DFT results

r²SCAN+SOC run on orthorhombic Al₂PtBa (Cmcm, orthorhombic), neutral aluminum on the platinum site, 32-atom host supercell, chemical potentials taken from the elemental phases finished: E_f = 2.48 eV
r2SCAN run on ScAuIn5 (P4/mmm), Hg substituting for In (11-fold site), 1 in 20 finished: lattice constant a = 4.713 Å, lattice constant c = 7.342 Å, average of the 11 shortest interatomic distances from the doping site = 3.144 Å, relative variation of the volume per atom = -0.523 %
PET-OMat-S (machine-learned potential) run on NbVSi (Pnma) finished: heat of formation = -0.65 eV/atom
HLE16 run on Sn2SSe3 (Cm), sheet, 2 layers (remark: doubtful) finished: VBM depth below vacuum = 7.50 eV
r2SCAN run on Pt4NiCu4 (I4/mmm) finished: V/N = 13.2 Å^3/atom
r2SCAN run on cubic GaCuPdIr (F-43m, cubic), (110) surface, d_slab = 8.4 Å finished: average nearest-neighbour interatomic distance = 2.545 Å, separation of the film's two opposite outermost atomic planes = 6.529 Å, shortest nearest-neighbor distance = 2.508 Å
HSE06 run on tetragonal TiNaK₂OF₅ (I4mm, tetragonal), (100) surface, d_slab = 8.8 Å finished: calculated energy gap = 5.92 eV
LDA run on tetragonal Au₃Mg₅ (I4/mcm, tetragonal) finished: DOS within ~0.4 eV of EF = 0.274 states/eV per atom